With HISS, we obtain for C replacing O near the interface of an amorphous SiO₂ layer on amorphous InGaZnO₄ (6.4 Å into the amorphous InGaZnO4 from interface 2) (remark: one site in one model; one charge is only metastable; includes a wider rearrangement of the stack; an unsure charge correction; its depth differs with its charge; the same calculation in HSE06 missed its lab check) a trap energy ET − EV for the +6/+5 transition, with respect to the a-InGaZnO₄ valence band of 4.74 eV.